Simulation summary

## VNi2Rh6 (space group C2/m)
r²SCAN results
compression modulus: 248 GPa

## CrWO$_{3}$ (space group No. 14)
r2SCAN+U results
modulus of elasticity in shear: 71.8 GPa
elastic modulus: 190 GPa
Poisson's ratio (μ): 0.32
density ρ: 8.40 g/cm^3
bulk modulus −V(∂P/∂V): 171 GPa
universal elastic anisotropy index: 1.1

## La$_{9}$Ni$_{5}$O$_{19}$ (space group No. 42)
HSE results
calculated E$_{g}$: 1.40 eV

## Ba$_{7}$Ir$_{12}$B$_{12}$ (space group No. 166)
r²SCAN results
avg. Bader charge (Ba): 1.25 e
avg. Bader charge (Ir): -0.69 e
avg. Bader charge (B): -0.01 e

## C$_{7}$H$_{8}$ClN$_{3}$O$_{4}$ (space group No. 9)
r2SCAN+rVV10 shifted to the HSE06 gap results
RI (long-wavelength limit): 1.82
electronic contribution to the dielectric constant: 3.31
index of refraction at 589 nm: 1.93
double refraction at long wavelengths: 0.317
optical birefringence at 589 nm: 0.414
reciprocal dispersive power: 7.4

## K2GeSeS2 (space group P-1)
r2SCAN+rVV10 results
DOS effective mass m$_{d}$* of the conduction band: 2.0 m0
N$_{c}$ at 300 K: 7.3e+19 cm⁻³
energy separation between the two lowest conduction bands: 0.56 eV
hole effective mass: 4.0 m0
hole DOS effective mass: 8.1 m0
effective density of states in the valence band at 300 K: 5.7e+20 cm⁻³

## Ca$_{2}$PdIn$_{3}$ (space group No. 194)
r²SCAN results
interband ε$_{2}$ at 0.5 eV: 45
interband ε$_{2}$ at 0.75 eV: 48
interband ε$_{2}$ at 1 eV: 40
interband ε$_{2}$ at 1.25 eV: 40
interband ε$_{2}$ at 1.5 eV: 28
interband ε$_{2}$ at 2 eV: 13

## LaBS$_{3}$ (space group No. 33)
r2SCAN shifted to the HSE06 gap results
RI at 589 nm (along a): 2.46
refractive index n along [010] at λ = 589 nm: 2.58
RI at 589 nm (along c): 2.56

## FePt$_{3}$Ga (space group No. 15)
r²SCAN results
Fe-site μ$_{spin}$ magnitude (incl. SOC): 3.37 μ_B
Pt-site μ$_{spin}$ magnitude (incl. SOC): 0.20 μ_B
total m$_{s}$ (with SOC): 3.87 μB per formula unit

## TiMo$_{4}$ (space group No. 166)
r²SCAN results
real dielectric function ε$_{1}$(633 nm): -1.3
Im(ε) at 633 nm: 30

## LaSiF (space group No. 63)
r²SCAN results
real dielectric function ε$_{1}$(633 nm): 6.6
Im(ε) at 633 nm: 14

## Cu$_{2}$Al$_{2}$TeSe$_{3}$ (space group No. 5)
GW (G0W0@r2SCAN) results
quasiparticle residue at the top of the valence band: 0.73
Z$_{CBM}$: 0.80